Computed values

A Ga atom (bonded to 4 O; 3.66 Å from the defect) at an O vacancy (charge 0; the missing O was bonded to 3 Ga; nearest metals Ga at 1.5 Å, Ga at 1.6 Å, Ga at 2.8 Å, Ga at 3.1 Å and Ga at 3.7 Å) in a-Ga-Zn-O (cation ratio Ga:Zn = 5:1) was studied in DFT-r2SCAN (remark: such values missed their lab check; a learned potential made the glass), where its ⁷¹Ga C_Q equals 15.7 MHz and its electric-field-gradient (EFG) asymmetry η equals 0.71.
A Ga atom (bonded to 5 O; 3.95 Å from the defect) at an O vacancy (charge 0; the missing O was bonded to 2 Ga and 1 Zn; nearest metals Ga at 1.4 Å, Zn at 1.7 Å, Ga at 1.8 Å, Zn at 3.3 Å and Ga at 3.5 Å) in a-Ga-Zn-O (cation ratio Ga:Zn = 2:1) was studied in LAK on r2SCAN geometries (remark: such values missed their lab check; a learned potential made the glass), where its ⁷¹Ga C_Q equals -8.3 MHz.
Within DFT-r2SCAN, a Ga atom (bonded to 4 O; to 5 O without the defect; 2.39 Å from the defect) at an O vacancy holding one H (charge +1; as H on metal; the missing O was bonded to 3 Ga and 1 Zn; nearest metals Ga at 1.8 Å, Ga at 2.0 Å, Ga at 2.4 Å, Zn at 2.6 Å and Ga at 3.6 Å) in a-InGaZnO (In:Ga:Zn = 1:4:1) (remark: such values missed their lab check; a learned potential made the glass) is found to have a ⁷¹Ga C_Q of 12.1 MHz and an electric-field-gradient (EFG) asymmetry η of 0.60.
A Ga atom (with a share of the trapped electrons; neighbours O at 1.95, 1.96, 1.97 and 2.01 Å; nearest metal Ga at 2.50 Å; 1.85 Å from the defect) at an O vacancy (charge 0; the missing O was bonded to 4 Ga; nearest metals Ga at 1.9 Å, Ga at 1.9 Å, Ga at 2.4 Å, Ga at 2.8 Å and Ga at 3.1 Å) in amorphous In-Ga oxide (In:Ga = 1:5) was studied in HSE06 on r2SCAN geometries (remark: such values missed their lab check; a learned potential made the glass; includes a lasting rearrangement of the glass), where its ⁷¹Ga C_Q equals 23.9 MHz and its electric-field-gradient (EFG) asymmetry η equals 0.22.
A Ga atom (bonded to 6 O at 1.94 to 2.19 Å) in amorphous-phase Ga2O3 (defect-free, melt-quenched sample 6) was studied in DFT-r2SCAN (remark: such values missed their lab check; a learned potential made the glass), where its ⁷¹Ga C_Q equals 15.7 MHz and its electric-field-gradient (EFG) asymmetry η equals 0.19.